Calculated properties

Q: What does LDA give for Tl4As3Bi (P-43m)?
A: The electronic DOS in a window of about ±0.2 eV centered on the Fermi energy is 0.135 states/eV per atom, the isotropic shear modulus μ (Hill approximation) is 15.51 GPa, the modulus of elasticity (Hill average) is 41.86 GPa, the elastic stiffness coefficient c11 is 60.45 GPa, the elastic stiffness coefficient c12 is 39.46 GPa and the elastic stiffness coefficient c44 is 20.15 GPa.

Task: estimate the r2SCAN result for W3Ag (Immm).
Answer: electronic DOS in a window of about ±0.2 eV centered on the Fermi energy 0.621 states/eV per atom, average Fermi velocity 4.272 10⁵ m/s, directionally averaged bare plasma frequency 4.721 eV and direction-averaged resistivity scaling figure of merit (ρ_0λ) 10.95 10⁻¹⁶ Ω m²

Q: What does HSE06+D3(BJ) give for Bi3S3O2 (I4/mmm) (-1.5% uniaxial strain along [100])?
A: The calculated min. direct gap is 0.642 eV, the strain energy is 1.499 meV/atom and the uniaxial stress σ (positive in tension) is -1.625 GPa.

Task: estimate the LDA result for Hf3ZrS8 (Pm) (remark: doubtful: it includes the strain energy of another functional's geometry).
Answer: formation energy -1.68 eV atom⁻¹

When unstrained Na3Sb (α, P63/mmc) is measured, the band gap is 1.1 eV.
Task: estimate the N12-SX result for cubic Na3Sb (Fm-3m) (+2.25% biaxial strain in the (001) plane).
Answer: calculated min. direct gap 0.830 eV

Q: What does PBEsol give for hcp aluminum (shear strain of +3.6% between the [1-100] and [0001] directions) (remark: doubtful)?
A: The strain energy is 2.070 meV/atom.

Q: What does PET-OMat-S (machine-learned potential) give for MnPtBr6 (R-3) (remark: not the ground state)?
A: The formation energy is -0.56 eV atom⁻¹.

Task: estimate the r2SCAN result for ZrRuAu2 (P4/mmm).
Answer: formation energy -0.43 eV atom⁻¹